MACE-MPA-0 (machine-learned potential) run on Cu2NiSc2 (space group I4/mmm) finished: formation enthalpy = -0.34 eV atom⁻¹
hybrid DFT (HSE06) run on Cd3Ag2Au4 (space group C2/m) finished: formation enthalpy = -0.12 eV atom⁻¹
hybrid DFT (HSE06) run on MgAg2GeTe4 (space group I-42m) finished: formation enthalpy = -0.37 eV atom⁻¹
PET-OMat-S (machine-learned potential) run on Mo3Nb2N5 (space group P-6m2) finished: formation enthalpy = -0.68 eV atom⁻¹
DFT (LDA) run on PbHgTe2 (space group P-4m2) finished: formation enthalpy = -0.05 eV atom⁻¹
RPA@r²SCAN run on TaRh (space group P4/nmm) finished: formation enthalpy = -0.40 eV atom⁻¹
DFT (r2SCAN) run on RuSn2TiBa4O12 (space group R-3m) finished: formation enthalpy = -2.59 eV atom⁻¹
DFT-PBEsol run on Pb2Sn2STe3 (space group Pmmm) finished: formation enthalpy = -0.32 eV atom⁻¹